Q: What does r²SCAN+rVV10 give for the reaction MoCl5 → MoCl4* + Cl* at a full inhibitor layer of butylphosphonic acid (bound by BuPO3H2 → PC4H10O3* + ½ H2; 5.6 per nm²), less one molecule per cell, on TiN(100) (clean surface) (in-plane cell area 1.78 nm²) (remark: an unconfirmed saddle)?
A: The Bader atomic charge of the Ti atom taking part in the reaction, at the transition state is 1.90 e, the Bader atomic charge of the Mo atom taking part in the reaction, at the transition state is 1.77 e and the Bader atomic charge of the Cl atom taking part in the reaction, at the transition state is -0.75 e.